Simulation summary

formula  symmetry  case  method  remark  result
GaMoO$_{3}$  No. 194  -  r2SCAN+U  -  bulk elastic modulus 211 GPa
TaRhCu  No. 62  (001) face  DFT-r2SCAN  -  surface energy 2.4 J m-2
T2-MgAl$_{2}$C$_{2}$  No. 164  -  derived from diffusion Monte Carlo on cohesion (with LDA's fixed nodes) and from the RPA on formation and cohesion (on r2SCAN's orbitals)  -  RPA underestimation of the cohesive energy 0.25 eV per atom
Sn$_{2}$SiO$_{4}$  No. 3  -  r2SCAN+rVV10  -  formation energy from the elements -2.1 eV per atom
Sr$_{4}$S$_{3}$  No. 221  -  DFT-r2SCAN  -  formation energy from the elements -2.0 eV per atom
Ag26W7O34  C2  -  DFT-HSE06  -  computed smallest direct gap 2.32 eV; computed band gap including spin-orbit coupling 2.29 eV; mass per unit volume 6.02 g/cm³; decomposition energy (negative if stable) 21 meV atom⁻¹
GeRuO3  Cm  -  DFT-r2SCAN  -  V/N 10 Å³ per atom
AlMo$_{3}$N$_{5}$  No. 129  -  DFT-r2SCAN  -  V/N 12 Å³ per atom
Fe3AlF12  C2  -  r2SCAN+U  -  E(lowest non-altermagnetic order) − E(lowest altermagnetic order) 0.0 meV per magnetic atom
CuScO3  R3c  -  DFT-r2SCAN  -  shear modulus μ 77 GPa; elastic modulus (E) 203 GPa
MoCrInC  No. 187  -  DFT-PBEsol  the magnetic order is undecided  max. atomic moment 0.93 μB; saturation magnetic polarisation J$_{s}$ 0.00 T; Fermi-level spin polarization magnitude 0.00 %; min(E$_{non}$-FM) − E$_{FM}$ -2 meV per magnetic atom
Sr2Os2O7  Fd-3m  -  DFT-HSE06  -  computed smallest direct gap 1.01 eV